First-principles data

compound & space group & theory & bulk modulus [GPa] & experiment \\
\hline
rock-salt niobium(IV) carbide & Fm3̄m, no. 225 & SevenNet-0 (machine-learned potential) & 295 & bulk modulus = 296 GPa \\